DFT results

Within the bands' velocities (r2SCAN, with PBEsol's spin-orbit correction), HfZrC₂ (No. 166) (spin-orbit: if heavy) is found to have an unscreened free-carrier plasma energy (r2SCAN meta-GGA, any SOC correction included) of 3.29 eV.

The (011) surface of GeSiO4 (P2/c) was studied in DFT-r2SCAN, where its specific surface energy equals 1.53 J/m2.

Ir3Sn2Ge (P-62m) was studied in DFT-r2SCAN, where its bulk modulus B_0 equals 182 GPa.

Within DFT-r2SCAN, ZrNiGe half-Heusler is found to have a mean atomic volume of 16.7 A^3/atom.

Within DFT-HSE06, V2SiO5 (Fddd) is found to have a theoretical electronic band gap of 2.99 eV.

Within time-dependent r2SCAN, Si₃C (No. 115) is found to have a position of the main maximum of −Im(1/ε) in TD-DFT of 19.0 eV.

AlIrSe₃ (No. 160) (temperature: 300) was studied in r2SCAN+rVV10, where its c-axis phonon thermal conductivity κ_ph at T = 300 K (Boltzmann transport equation, r²SCAN meta-GGA) equals 2.68 W/mK.

The (001) surface of Sb2O(SO4)2 (C2/c) was studied in DFT-r2SCAN, where its VBM depth below vacuum equals 7.84 eV.